r2SCAN gives Ge on Si's site next to interstitial Si in diamond cubic Si [Fd-3m] (net spin 1 μB at charge +1 and 0 μB at charge 0, in a metastable form at charge 0) (remark: one charge is never the lowest (negative U); it has rearranged away from the named sites; such energies were too low in their lab check) a vertical emission energy if radiative (electron capture at charge +1) of 0.12 eV, a vertical photoionization energy (electron release from charge 0) of 0.65 eV, a vertical emission energy if radiative (hole capture at charge 0) of 0.12 eV and a vertical photoionization energy (hole release from charge +1) of 0.66 eV.

DD-r²SCAN predicts that a nearest-neighbor N_C–N_i pair in 4H-SiC (on the quasi-cubic site of C, net spin 0 μB at charge +2 and 1 μB at charge +1) (remark: the pair isn't bound at some charges; such values missed their lab check) has a vertical emission energy if radiative (electron capture at charge +2) of 2.51 eV, a vertical photoionization energy (electron release from charge +1) of 3.49 eV and a vertical photoionization energy (hole release from charge +2) of 0.99 eV.

HSE06 gives a nearest-neighbor Ti_Hf–V_O pair in monoclinic HfO2 (on the O site with 3 Hf neighbours at a mean 2.08 Å, net spin 2 μB at charge 0 and 1 μB at charge -1, in a metastable form at charge -1) (remark: such energies were too low in their lab check) a vertical emission energy if radiative (electron capture at charge 0) of 0.28 eV and a vertical photoionization energy (electron release from charge -1) of 2.24 eV.

HISS predicts that Zn on Ti's site in anatase TiO2 [I41/amd] (net spin 1 μB at charge -1 and 0 μB at charge -2) (remark: one charge is never the lowest (negative U); such values missed their lab check) has a vertical emission energy if radiative (electron capture at charge -1) of 1.08 eV and a vertical photoionization energy (electron release from charge -2) of 4.46 eV.

HISS predicts that O_i in AlN (net spin 1 μB at charge -1 and 0 μB at charge -2, in a metastable form at charge -1) (remark: one charge is never the lowest (negative U); such values missed their lab check) has a vertical emission energy if radiative (electron capture at charge -1) of 1.98 eV, a vertical photoionization energy (electron release from charge -2) of 5.03 eV, a vertical emission energy if radiative (hole capture at charge -2) of 1.59 eV and a vertical photoionization energy (hole release from charge -1) of 4.64 eV.

r2SCAN gives a nearest-neighbor As_N–N_i pair in GaN (net spin 1 μB at charge +2 and 0 μB at charge +1) (remark: it has rearranged away from the named sites; one charge is never the lowest (negative U); the pair isn't bound at some charges; such energies were too low in their lab check) a vertical emission energy if radiative (electron capture at charge +2) of 1.08 eV, a vertical photoionization energy (electron release from charge +1) of 2.24 eV, a vertical emission energy if radiative (hole capture at charge +1) of 0.12 eV and a vertical photoionization energy (hole release from charge +2) of 1.28 eV.

HISS gives Mo on In's site next to interstitial H in bixbyite In2O3 [Ia-3] (on the In site with 6 O neighbours at a mean 2.19 Å, net spin 1 μB at charge +3 and 2 μB at charge +2) (remark: the pair isn't bound at some charges; the host also self-traps holes; such values missed their lab check) a vertical emission energy if radiative (hole capture at charge +2) of 1.09 eV and a vertical photoionization energy (hole release from charge +3) of 3.50 eV.